First-principles data

According to PBEsol, for the best-conducting or the mean polarisation, ZrMo3N4 [Pm-3m] (wavelength: 633, thickness: 10) (remark: above a zero of ε1 at 4.24 eV that is too damped to count) has an energy ħω_pl of the lowest plasma resonance (highest-conductivity or mean polarisation) of 17.16 eV.
At the r²SCAN, for the best-conducting or the mean polarisation level, PrNdSb2 [R-3m] (remark: above a zero of ε1 at 0.47 eV that is too damped to count) shows an energy ħω_pl of the lowest plasma resonance (highest-conductivity or mean polarisation) of 9.77 eV.
At the r²SCAN, for the best-conducting or the mean polarisation level, La2Zn3Al6 [P-62m] (remark: above a zero of ε1 at 0.77 eV that is too damped to count) shows an energy ħω_pl of the lowest plasma resonance (highest-conductivity or mean polarisation) of 13.49 eV.
According to r²SCAN+rVV10, for the best-conducting or the mean polarisation, SrLa3Te4 [R-3m] (remark: above a zero of ε1 at 1.62 eV that is too damped to count) has an energy ħω_pl of the lowest plasma resonance (highest-conductivity or mean polarisation) of 10.33 eV.